Simulation summary

(B3P4H16)(BF4) in No. 1 | r²SCAN+rVV10 | density: 1.47 g/cm³ | energy above competing phases: 1 meV/atom | cohesive energy: 3.57 eV/atom
HfTeS in No. 164 | r2SCAN | density: 6.79 g/cm³ | energy above competing phases: 46 meV/atom | cohesive energy: 5.23 eV/atom | states at Fermi level: 0.22 per eV per atom
Y2Ni2O7 in No. 227 | r²SCAN+U | density: 5.73 g/cm³
Ti4Sb2O in No. 139 | r2SCAN | density: 6.19 g/cm³ | energy above competing phases: 80 meV/atom | cohesive energy: 4.92 eV/atom | states at Fermi level: 0.74 per eV per atom